First-principles data

Within DFT (r2SCAN), the (100) surface plane of Ni5Pd2Fe (#139) (3.6 Å slab) is found to have a near-Fermi-level density of states (DOS, window half-width ≈ 0.2 eV) of 1.190 states/eV per atom, a spin polarization near the Fermi level of -64.18 % and a maximum local spin moment of 3.301 μB.
The (100) surface plane of AlAu (#62) (6.2 Å slab) was studied in DFT (PBEsol), where its near-Fermi-level density of states (DOS, window half-width ≈ 0.2 eV) equals 0.321 states/eV per atom.
The (10-10) surface plane of RhCrAs (#189) (5.5 Å slab) was studied in DFT (r2SCAN) (remark: not the ground state), where its near-Fermi-level density of states (DOS, window half-width ≈ 0.2 eV) equals 0.514 states/eV per atom, its spin polarization near the Fermi level equals 34.97 % and its maximum local spin moment equals 3.636 μB.
The (101) surface plane of Al4Zn4Mg5 (#87) (3.8 Å slab) was studied in hybrid DFT (HSE06) (remark: doubtful), where its near-Fermi-level density of states (DOS, window half-width ≈ 0.2 eV) equals 0.413 states/eV per atom.
The (111) surface of L12 YPd3 (Pm-3m) (9.4 Å film) was studied in hybrid DFT (HSE06), where its near-Fermi-level density of states (DOS, window half-width ≈ 0.2 eV) equals 0.270 states/eV per atom.
Ni4Pd3Co2 (#12) was studied in HSE12, where its near-Fermi-level density of states (DOS, window half-width ≈ 0.2 eV) equals 0.248 states/eV per atom, its spin polarization near the Fermi level equals -22.57 % and its maximum local spin moment equals 2.464 μB.
Within rVV10, a free-standing 2D crystal of PtTaS2Se2 (#8) (number of layers: 2) is found to have a near-Fermi-level density of states (DOS, window half-width ≈ 0.2 eV) of 0.623 states/eV per atom.
Within DFT (LDA), the (110) surface plane of Ir5MoV4 (#123) (5.8 Å slab) is found to have a near-Fermi-level density of states (DOS, window half-width ≈ 0.2 eV) of 1.214 states/eV per atom.